Q: What does r2SCAN+rVV10 give for a-Ge0.28Se0.49S0.23 (remark: a learned potential made the glass)?
A: The harmonic specific heat at 100 K is 0.229 kJ/(kg K), the harmonic specific heat at 150 K is 0.285 kJ/(kg K), the harmonic specific heat at 200 K is 0.317 kJ/(kg K), the harmonic specific heat at 250 K is 0.335 kJ/(kg K), the harmonic specific heat at 300 K is 0.346 kJ/(kg K) and the harmonic specific heat at 400 K is 0.358 kJ/(kg K).

Q: What does r2SCAN+rVV10 give for a-Sn0.63Zn0.37Ox (remark: a learned potential made the glass)?
A: The harmonic specific heat at 500 K is 0.471 kJ/(kg K) and the harmonic specific heat at 600 K is 0.486 kJ/(kg K).

Q: What does r2SCAN+rVV10 give for amorphous Mg44Al34B14Si8 oxide (remark: a learned potential made the glass)?
A: The harmonic specific heat at 500 K is 1.07 kJ/(kg K) and the harmonic specific heat at 600 K is 1.13 kJ/(kg K).

Task: estimate the r2SCAN+rVV10 result for amorphous Ti51Bi49 oxide (remark: a learned potential made the glass).
Answer: harmonic specific heat at 500 K 0.401 kJ/(kg K) and harmonic specific heat at 600 K 0.413 kJ/(kg K)

Task: estimate the r2SCAN+rVV10 result for amorphous aluminum silicon boron oxynitride (Si/(Al+Si+B) = 0.32, B/(Al+Si+B) = 0.08, N/(N+O) = 0.5) (remark: a learned potential made the glass).
Answer: harmonic specific heat at 500 K 1.01 kJ/(kg K) and harmonic specific heat at 600 K 1.07 kJ/(kg K)

Task: estimate the r2SCAN+rVV10 result for a-Zn0.4Ga0.3Sn0.3O1.45 (remark: a learned potential made the glass).
Answer: harmonic specific heat at 500 K 0.518 kJ/(kg K) and harmonic specific heat at 600 K 0.535 kJ/(kg K)

Task: estimate the r2SCAN+rVV10 result for amorphous silicon aluminum oxynitride (Al/(Si+Al) = 0.22, N/(N+O) = 0.64) (remark: a learned potential made the glass).
Answer: harmonic specific heat at 500 K 0.969 kJ/(kg K) and harmonic specific heat at 600 K 1.04 kJ/(kg K)

Q: What does r2SCAN+rVV10 give for amorphous Ta53Si21Al13Ti13 oxide (remark: a learned potential made the glass)?
A: The harmonic specific heat at 100 K is 0.152 kJ/(kg K), the harmonic specific heat at 150 K is 0.229 kJ/(kg K), the harmonic specific heat at 200 K is 0.291 kJ/(kg K), the harmonic specific heat at 250 K is 0.340 kJ/(kg K), the harmonic specific heat at 300 K is 0.378 kJ/(kg K) and the harmonic specific heat at 400 K is 0.431 kJ/(kg K).

Task: estimate the r2SCAN+rVV10 result for amorphous Zr48Ta29Al18Si5 oxide (remark: a learned potential made the glass).
Answer: harmonic specific heat at 500 K 0.492 kJ/(kg K) and harmonic specific heat at 600 K 0.511 kJ/(kg K)

Task: estimate the r2SCAN+rVV10 result for a-Ge0.4Te0.43S0.17 (remark: a learned potential made the glass).
Answer: harmonic specific heat at 500 K 0.274 kJ/(kg K) and harmonic specific heat at 600 K 0.275 kJ/(kg K)

Task: estimate the r2SCAN+rVV10 result for amorphous Ta48Hf26Al15Nb11 oxide (remark: a learned potential made the glass).
Answer: harmonic specific heat at 100 K 0.136 kJ/(kg K), harmonic specific heat at 150 K 0.201 kJ/(kg K), harmonic specific heat at 200 K 0.252 kJ/(kg K), harmonic specific heat at 250 K 0.291 kJ/(kg K), harmonic specific heat at 300 K 0.321 kJ/(kg K) and harmonic specific heat at 400 K 0.361 kJ/(kg K)

Q: What does r2SCAN give for amorphous Ni0.54Co0.27Zr0.19 alloy (remark: a learned potential made the glass)?
A: The harmonic specific heat at 500 K is 0.374 kJ/(kg K) and the harmonic specific heat at 600 K is 0.377 kJ/(kg K).

Task: estimate the r2SCAN+rVV10 result for a-Ta0.52Ge0.26Ti0.22O2.26 (remark: a learned potential made the glass).
Answer: harmonic specific heat at 500 K 0.444 kJ/(kg K) and harmonic specific heat at 600 K 0.461 kJ/(kg K)

Q: What does r2SCAN give for amorphous Mo70N30 (remark: a learned potential made the glass; some cells are partly ordered)?
A: The harmonic specific heat at 100 K is 0.156 kJ/(kg K), the harmonic specific heat at 150 K is 0.213 kJ/(kg K), the harmonic specific heat at 200 K is 0.250 kJ/(kg K), the harmonic specific heat at 250 K is 0.275 kJ/(kg K), the harmonic specific heat at 300 K is 0.293 kJ/(kg K) and the harmonic specific heat at 400 K is 0.314 kJ/(kg K).

Task: estimate the r2SCAN+rVV10 result for a-Si0.8Sr0.12Ca0.08O1.8 (remark: a learned potential made the glass).
Answer: harmonic specific heat at 100 K 0.261 kJ/(kg K), harmonic specific heat at 150 K 0.396 kJ/(kg K), harmonic specific heat at 200 K 0.506 kJ/(kg K), harmonic specific heat at 250 K 0.596 kJ/(kg K), harmonic specific heat at 300 K 0.672 kJ/(kg K) and harmonic specific heat at 400 K 0.785 kJ/(kg K)

Task: estimate the r2SCAN+rVV10 result for a-Ga0.52Ge0.28W0.2O1.94 (remark: a learned potential made the glass; the cells have voids).
Answer: harmonic specific heat at 500 K 0.510 kJ/(kg K) and harmonic specific heat at 600 K 0.531 kJ/(kg K)